Task: estimate the r2SCAN+rVV10 result for MnIn16Ga18SiAs36 (Pm).
Answer: E_f -0.36 eV atom⁻¹

Task: estimate the DFT-PBEsol result for CTi3 (P-3m1).
Answer: cell volume per atom 13.9 A^3/atom